Computed values

Ba2RbSiO4F in I4/mcm was studied in HSEsol, where its enthalpy of formation equals -3.0 eV atom⁻¹.
Within self-consistent phonons (a learned potential corrected by r2SCAN+U, on DFT's structure as the potential relaxed it when warm), Mn2FeO3 (manganese iron oxide) in C2/m is found to have a phonon free energy at 300 K by SCPH using a machine-learned potential corrected to r2SCAN+U of 19.2 meV atom⁻¹, a V(300 K) from SCPH with an r2SCAN+U-corrected interatomic potential of 10.88 A^3/atom and a σ (anharmonicity, 300 K, SCPH, r²SCAN+U-corrected potential) of 0.29.
A (010)-oriented surface of LuCuO2 (lutetium copper oxide) in Pnma was studied in r2SCAN, where its specific surface energy equals 0.9 J/m^2.
Within Meep, on r2SCAN+rVV10 with the gap of HSE06, BiLaO2Te in Cmcm is found to have a wire-grid extinction ratio (ER) at λ = 248 nm of 34.5 dB and a wire-grid transmittance T at λ = 248 nm of 44 %.
Within r2SCAN, a (331)-oriented surface of MgIn3N4 (magnesium indium nitride) in P-43m is found to have a specific surface energy of 1.5 J/m^2.
A (10-11)-oriented surface of Sc2Zr3Te6 (scandium zirconium telluride) in P-31m was studied in r2SCAN+rVV10, where its electron work function equals 3.8 eV.
W4Si3O16 in P-4 was studied in r2SCAN+U, where its V/N equals 22 A^3/atom.
TiCu3 in P4/nmm was studied in r2SCAN, where its calculated band gap Eg equals 0.0 eV.
Within r2SCAN+rVV10, Ca3Zr2O7 (calcium zirconium oxide) in Cmcm is found to have a V/N of 14 A^3/atom.
Within r2SCAN+rVV10, In2SbTe in R-3m is found to have a shear modulus G of 29 GPa and a Young's modulus of 74 GPa.
Th3N4 (thorium nitride) in I-43d was studied in HSE06, where its enthalpy of formation equals -1.6 eV atom⁻¹. As measured, Th3N4 (R-3m) has a formation enthalpy of -1298 kJ/mol (298 K).
Y2Cu2Ge3 in Cmcm was studied in r2SCAN, where its electrical resistivity due to phonon scattering at 300 K along the least resistive direction equals 26.54 uOhm cm.
bazirite (ZrBaSi3O9) was studied in r2SCAN, where its shear modulus G equals 51 GPa and its Young's modulus equals 133 GPa.
intermetallic DyLuZn2Ga2 in P3m1 was studied in r2SCAN, where its shear modulus G equals 68 GPa and its Young's modulus equals 161 GPa.
LaAgOTe in P4/nmm was studied in MPB, on r2SCAN with the gap of HSE06, where its minimum center-to-center spacing of two waveguides at a wavelength of 633 nm equals 560 nm.
Within r2SCAN+rVV10, a (105)-oriented surface of Sn3SbTe2 in Immm is found to have a specific surface energy of 0.4 J/m^2.
ReCuAl2 in I-4m2 was studied in r2SCAN, where its V/N equals 14 A^3/atom.
intermetallic Sr2Sn in Pnma (temperature: 600, bands: hse06, carriers: electrons, doping: 19) was studied in AMSET without the carriers' screening of phonons (r2SCAN's bands fitted to HSE06's, with spin-orbit coupling), where its AMSET-calculated electron mobility μe at 600 K equals 61 cm² V⁻¹ s⁻¹, its electron mobility μe at 600 K along the second-highest-mobility axis (AMSET) equals 31 cm² V⁻¹ s⁻¹, its Fröhlich scattering fraction for electrons in the impurity-free crystal at 600 K equals 97 %, its polar optical phonon scattering rate of electrons in the pure crystal at 600 K equals 94.0 per ps, its AMSET carrier mobility at an n-type doping level of 10¹⁹ cm⁻³ and T = 600 K equals 54 cm² V⁻¹ s⁻¹ and its AMSET n-type conductivity at 600 K for n = 10¹⁹ cm⁻³ equals 86 S/cm.
Within r2SCAN, a (310)-oriented surface of Hf5ON4 in I4/m is found to have a specific surface energy of 1.6 J/m^2.
CrAlB (chromium aluminum boride) in Cmcm (spin-orbit: if heavy) was studied in isotropic Eliashberg theory in r2SCAN, where its Tc (iso. Eliashberg, r2SCAN, incl. any SOC correction) equals 0.0 K.
CuSc2PS2 in R3m was studied in r2SCAN, where its net magnetic moment μ equals 0.0 μB per atom.
Co2Si3Te3 in R-3 was studied in r2SCAN, where its V/N equals 19 A^3/atom.
Within r2SCAN, BaSr2Hf6N9 (barium strontium hafnium nitride) in P6_3/mmc is found to have an enthalpy of formation of -1.7 eV atom⁻¹.
InTaO4 (indium tantalum oxide) in I4_1md was studied in r2SCAN, where its enthalpy of formation equals -2.6 eV atom⁻¹.
Sr3PbO4 (strontium lead oxide) in R3m was studied in r2SCAN, where its enthalpy of formation equals -2.5 eV atom⁻¹.
Ti2InC (titanium indium carbide) in R-3m was studied in r2SCAN, where its enthalpy of formation equals -0.8 eV atom⁻¹.
In4S3 (indium sulfide) in P2/m was studied in HSE06, where its calculated band gap Eg equals 1.3 eV.
Lu2MgTiO6 in P21/c was studied in r2SCAN with the gap of HSE06, with independent particles, where its largest principal static electronic refractive index n(0) equals 2.09 and its E0 (Wemple-DiDomenico model) equals 9.2 eV.
CuPt9CsSiAs2 in Pmma was studied in r2SCAN, where its calculated band gap Eg equals 0.0 eV.
MgSb2Se4 in Pnma was studied in HSE06, where its calculated minimum direct band gap equals 1.45 eV and its calculated E_gap with SO coupling equals 1.39 eV.
Within ensemble Monte Carlo (on r2SCAN's valleys corrected by HSE06, with an input set by hand), Ga2LiAsTe2 in I-4m2 (bands: hse06, direction: fastest, kelvin: 300, field: 100, length: 50, height: 0.5) (remark: with an input chosen by hand) is found to have an electron peak velocity v_peak of 1.63 10⁷ cm/s, a field E at which electron vd reaches 90% of v_max of 13 kV/cm, a field strength at which the electron drift velocity vd peaks of 18 kV/cm, a (v_peak − vd(2E_peak))/v_peak for electrons of 23 %, a drift velocity of electrons in an electric field of 100 kV/cm of 0.86 10⁷ cm/s and an average energy per electron in an electric field of 100 kV/cm of 0.784 eV.
Within r2SCAN, the (100) surface of MnCu3 in I4/mmm is found to have an electron work function of 4.2 eV.